{"compound": "ordered Sn0.2Ge0.4Si0.4", "space_group": "#12", "method": "HSE06 hybrid DFT", "a-axis lattice constant [Å]": 21.07, "lattice parameter b [Å]": 4.069, "c [Å]": 5.741, "D_calc [g/cm^3]": 4.489, "⟨dNN⟩ [Å]": 2.428, "lattice parameter β (conventional cell) [deg]": 105.8}
{"compound": "Au3In2Bi2", "space_group": "#12", "method": "r2SCAN meta-GGA", "cell volume per atom [Å³/atom]": 25.3}
{"compound": "YMn2Ge2 (100)", "space_group": "#139", "system": "7.8 Å thin film", "method": "HSE06 hybrid DFT", "DOS near EF (about ±0.2 eV) [states/eV per atom]": 0.378, "spin polarisation in the vicinity of the Fermi level [%]": 2.98, "maximum site-projected spin moment [μB]": 3.882}
{"compound": "Pt5Ni7", "space_group": "#12", "method": "GGA-PBEsol", "a-axis lattice constant [Å]": 7.369, "lattice parameter b [Å]": 7.445, "c [Å]": 5.787, "D_calc [g/cm^3]": 15.31, "⟨dNN⟩ [Å]": 2.533, "lattice parameter β (conventional cell) [deg]": 108.7}
{"compound": "Sr2Ti2Bi2OF2", "space_group": "#139", "method": "DFT-LDA", "cell volume per atom [Å³/atom]": 19.3}
{"compound": "Ti3Cu2O (001)", "space_group": "#213", "system": "8.3 Å thin film", "method": "HSE06 hybrid DFT", "theoretical E_gap [eV]": 0.00}
{"compound": "AgAuAl2O4", "space_group": "P-6m2", "system": "(11-20) surface, 7.2 Å film", "method": "mBEEF", "remark": "doubtful: it includes the strain energy of another functional's geometry", "specific surface energy [J m⁻²]": 1.20}
{"compound": "Pd4Al", "space_group": "#198", "system": "Ni-on-Pd substitution (NiPd) (site 1 of 2), doped with 3.12% nickel", "method": "r2SCAN meta-GGA", "a-axis lattice constant [Å]": 6.632, "average nearest-neighbor distance at the 12-coordinate dopant site [Å]": 2.638, "per-atom volume change ΔV/V0 [%]": -0.821}